Computed values

With r2SCAN+rVV10, we obtain for TcNiLa2O6 [P6_3/mmc] a crystallographic density D_x of 6.93 g/cc, a decomposition energy (negative if stable) of 364 meV per atom and a cohesive energy E_c of 6.03 eV/atom.